Simulation summary

Compound & Space group & System & Method & Result \\
\hline
1T-hafnium(IV) sulfide & - & nanosheet, 3L & PBE0@PBE & ionization potential 7.21 eV \\
MgZnO2 & Pmc21 & - & SevenNet-l3i5 (machine-learned potential) & shear modulus (Hill average) 41.74 GPa; Young's modulus (Hill average) 112.2 GPa \\